Simulation summary

Crystal & Symmetry & System & Method & Remark & Result \\
\hline
MgO & Fm-3m & Ti on Mg's site, net spin 1 μB at charge +1 and 2 μB at charge 0 & DD-r2SCAN & - & ΔQ (+1/0) 1.17 amu^½ Å; ΔR_max between charge states +1 and 0 0.13 Å \\
gallium zinc oxide (amorphous, 1 Ga per 5 Zn) & - & Zn atom (bonded to 4 O at 1.91 to 2.11 Å), sample 7, generated by quenching, no defect introduced & r2SCAN meta-GGA & such values missed their lab check; a learned potential made the glass & ⁶⁷Zn quadrupole coupling C_Q (eQV_zz/h) 39.1 MHz; EFG tensor asymmetry 0.44 \\
reaction Ti(CH3)2Cp2* → Ti(CH3)2(Cp)* + (Cp)* on Si-terminated C54-TiSi2(111) precovered with 7.7 CH3 per nm² & - & in-plane cell area 1.82 nm² & optB88-vdW//rev-vdW-DF2 & the same calculation in rev-vdW-DF2 missed its lab check on clean surfaces' barriers; the surface itself rearranges; only an estimate, as no saddle converged & activation energy from the adsorbed reactant 2.88 eV; apparent activation energy relative to the gas-phase reactant 2.07 eV \\
single Cu adatom at a type-A step edge (square microfacet) of Re(0001) & - & - & RPBE & the same calculation in r2SCAN+rVV10 missed its lab check on metal adatoms & E_ads(step foot) relative to the gas-phase atom (negative = exothermic) -3.478 eV \\
4H-silicon carbide & - & complex formed by boron at the silicon position and vanadium at the silicon position, 4H polytype, charge -1, spin 1/2, on the hexagonal site of Si and the quasi-cubic site of Si, about C1 symmetry, nucleus: B with 4 C at 1.73 to 1.79 Å, part of the defect, 3.0 Å from the atom with the most spin & r2SCAN on HSE06 geometries & in a test radical the isotropic part was over 25% off the all-electron value & ¹¹B isotropic HFCC 24.4 MHz; b(¹¹B) (A∥ = a + 2b) 1.74 MHz \\
hafnon (hafnium silicate) & - & complex formed by boron at the silicon position and lanthanum at the hafnium position, charge state -1, Cs symmetry & PBEsol at r2SCAN's lattice & - & ⟨d(B–O)⟩ over 4 O neighbors of the defect B 1.479 Å \\
N on O's site near the interface of amorphous SiO2 on amorphous InGaZnO4 & - & 3.0 Å into the amorphous InGaZnO4 from interface 1 & HSE06 hybrid DFT & one site in one model; a metastable level; the glass itself may hold the carrier; includes a wider rearrangement of the stack; an unsure charge correction; its depth differs with its charge; this method missed its lab check & E_t − E_v (+3/+2), a-InGaZnO4 2.58 eV \\
reaction Ru(PhEt)* + O* → Ru* + cyclo[C(CH2CH3)CH(O)CHCHCHCH]* on Ru(10-11) & - & PhEt: ethylbenzene & RPBE//rev-vdW-DF2 & this method puts whole depositions too far uphill & ΔE_rxn (species adsorbed separately) 1.56 eV \\
bilayer of MoSiGeN4 (N-Si-N-Mo-N-Ge-N from the bottom) in AbBcBbA CbBaBbC stacking & - & stacking notation starts at the bottom, capitals mark anions & r2SCAN+rVV10 & - & interlayer spacing d (between the facing atomic planes) 3.035 Å; rigid-layer shear mode frequency 10.2 cm⁻¹; LB mode frequency (rigid-layer approximation) 29.3 cm⁻¹ \\
amorphous Ga2O3 (a-Ga2O3) & - & O atom (bonded to 4 Ga at 1.93 to 2.10 Å), sample 7, generated by quenching, no defect introduced & r2SCAN meta-GGA & such values missed their lab check; a learned potential made the glass & ¹⁷O quadrupolar coupling constant C_Q -1.80 MHz; EFG tensor asymmetry 0.50 \\
gas-phase dissociation V(tBu)Cl3 → VCl3 + tBu & - & - & ωB97M-V//ωB97X-D3(BJ) & not checked against measurements & 0 K bond dissociation energy 1.56 eV \\
zinc selenide & - & phosphorus at the zinc position, in the q = +1 charge state & HSE06 (partly with r2SCAN force constants) + T-matrix & not checked against measurements; the defect's scattering is probably a little low; a charged defect's resonance can depend on the cell's size; from a small supercell, whose images affect the defect strongly; rough, as an atom is too loosely held to be harmonic & lowest resonance frequency of phonon scattering from scattering phase shifts, sharp and broad resonances alike 0.68 THz \\